DFT results

1. GeSi2C3 (space group P6_3mc), -0.8% biaxial strain parallel to (11-20): GFN1-xTB (tight binding) calculated min. direct gap 3.354 eV
2. K2TaSbO6 (space group P4/mmm), under uniaxial strain of +1% in the [110] direction: HSE06@PBE calculated min. direct gap 3.027 eV
3. Cs3ZnBr5 (space group I4/mcm), -4.5% biaxial strain in the (001) plane, other dimensions held: DFT (LDA) calculated min. direct gap 3.575 eV
4. BiScO3 (space group I4/mcm): DFT-PBE calculated min. direct gap 1.274 eV
5. monoclinic InSe, +2.25% biaxial strain parallel to (010): HSE06@PBE calculated min. direct gap 1.474 eV [observed: unstrained InSe (layered): smallest direct gap 1.42 eV (optical)]
6. In2TeS (space group Fmmm), +1.6% biaxial strain in the (001) plane: SCAN calculated min. direct gap 0.234 eV
7. CaCO3 (space group Pnma): PBE0@PBE calculated min. direct gap 7.742 eV
8. BaCdFeH6 (space group F-43m): GW (G₀W₀@PBE) calculated min. direct gap 1.869 eV